Simulation summary

compound, space group, case, functional, remark, E_form [eV]
Ni₄Ti₃HfSi₄, P-43m, "point defect Ni_Si× (site 2 of 2), relative to the pure elements, supercell of 24 atoms", MACE-MPA-0 (machine-learned potential), -, 2.28
NiCu5Al4, Cm, "neutral Al-on-Cu antisite (next to 6 Al, 4 Cu and 2 Ni), 30-atom cell, from the pure elements", r2SCAN, -, 0.14
Ga₆AgBa, P4/mmm, "point defect V_Ag×, relative to the pure elements, supercell of 32 atoms", r2SCAN+D3(BJ), doubtful: it includes the strain energy of another functional's geometry, 0.66
Cu₅AuPt₂, I4/mmm, "point defect Pt_Cu× (next to 2 Au, 6 Cu and 4 Pt), relative to the pure elements, supercell of 32 atoms", PBEsol, -, 0.39
Pd₆YLa, P4/mmm, "point defect V_Pd× (next to 8 Pd and 4 Y), relative to the pure elements, supercell of 32 atoms", r2SCAN, doubtful, 1.75
Hg₃Cs₂Ge₂S₈, P-1, "point defect V_Ge×, relative to the pure elements, supercell of 30 atoms", MACE-MPA-0 (machine-learned potential), -, 2.68
MgInBi, F-43m, "neutral Mg interstitial, 24-atom cell, from the pure elements", r2SCAN, doubtful, 0.38
Rh₉La₃P₂, P-3m1, "point defect Rh_P×, relative to the pure elements, supercell of 28 atoms", r2SCAN+SOC, doubtful: it includes the strain energy of another functional's geometry, 4.97
HfGeO₄, Cmmm, "point defect Hf_Ge×, relative to the pure elements, supercell of 24 atoms", AM05, doubtful: it includes the strain energy of another functional's geometry, -5.65
AlNiCoRu, I-4m2, "point defect Bᵢ×, relative to the pure elements, supercell of 32 atoms", PBEsol, -, -0.24
Sn₄Si₄CGe₇, Pm, "point defect V_Sn× (site 2 of 4), relative to the pure elements, supercell of 32 atoms", PET-OMAD-S (machine-learned potential), -, 1.81
PdRhBa₆, C2/m, "point defect V_Ba× (site 1 of 2), relative to the pure elements, supercell of 32 atoms", PBEsol, -, 1.86
In4NAs3, Amm2, "neutral As vacancy (site 2 of 2), 32-atom cell, from the pure elements", SOGGA, doubtful: it includes the strain energy of another functional's geometry, 1.04
AgCa₂O₆At, R3, "point defect At_Ag×, relative to the pure elements, supercell of 40 atoms", r2SCAN+rVV10, -, -1.19
ZnMg₄Sr, Pmma, "point defect V_Mg× (next to 8 Mg, 2 Sr and 2 Zn), relative to the pure elements, supercell of 24 atoms", HSE06, doubtful: it includes the strain energy of another functional's geometry, 0.87
Pt₄S₂Se₃Te₃, P1, "point defect Sᵢ×, relative to the pure elements, supercell of 24 atoms", r2SCAN+D3(BJ), -, 1.12
PbSb2O6-type MnSb₂O₆, -, "point defect Mn_Sb×, relative to the pure elements, supercell of 27 atoms", r2SCAN, doubtful, -0.47
Al₄In₄P₃As₅, Cm, "point defect As_P× (next to 3 Al and 1 In), relative to the pure elements, supercell of 32 atoms", SCAN, doubtful: it includes the strain energy of another functional's geometry, 0.14
FeCoPtNi5, P4/mmm, "neutral Ni vacancy (next to 4 Fe and 8 Ni), 32-atom cell, from the pure elements", PBEsol, -, 1.78
AuPt₈, I4/mmm, "point defect Oᵢ×, Pt-rich environment, 27 atoms per supercell", r2SCAN, -, 2.12
SnGa₂MgO₆, P-3m1, "point defect Ga_Mg×, relative to the pure elements, supercell of 40 atoms", PBEsol, -, 1.46
RhMg₄Ca, Pmma, "point defect V_Mg× (5-fold site), relative to the pure elements, supercell of 24 atoms", OFR2, doubtful: it includes the strain energy of another functional's geometry, 1.47
Zn₂HgS₃, Pmm2, "point defect V_Zn× (site 2 of 3), relative to the pure elements, supercell of 48 atoms", r2SCAN, -, 4.18
TiNbO4, Pmma, "neutral O vacancy (next to 3 Ti), 24-atom cell, from the pure elements", HSE06, doubtful: it includes the strain energy of another functional's geometry, 5.44
Mg₂Si, Fm-3m, "point defect V_Mg×, Si-rich environment, 48 atoms per supercell", SevenNet-0 (machine-learned potential), -, 1.01
Cs₅HF₄, I4/m, "point defect Csᵢ×, relative to the pure elements, supercell of 30 atoms", PBEsol, -, 2.95
HfTi3Cu2, P4mm, "neutral Hf-on-Cu antisite (13-fold site), 24-atom cell, from the pure elements", optB88-vdW, doubtful: it includes the strain energy of another functional's geometry, 1.86
Al₅RhW₂, P4/mmm, "point defect V_Al× (next to 8 Al and 4 W), relative to the pure elements, supercell of 32 atoms", PBEsol, doubtful, 1.84
Hg₄SeTe₃, Pmn2₁, "point defect V_Te× (site 2 of 2), relative to the pure elements, supercell of 32 atoms", LDA, doubtful: it includes the strain energy of another functional's geometry, 2.64
TiWRh3Co3, P-4m2, "neutral Co vacancy (next to 4 Co, 4 Rh and 4 W), 32-atom cell, from the pure elements", SevenNet-l3i5 (machine-learned potential), -, 1.56
Ga₄SrBaO₈, P-31m, "point defect Baᵢ×, relative to the pure elements, supercell of 42 atoms", MACE-MPA-0 (machine-learned potential), -, 0.61
AlMg₂Ca₃, Cmmm, "point defect V_Al×, relative to the pure elements, supercell of 36 atoms", r2SCAN, doubtful, 0.77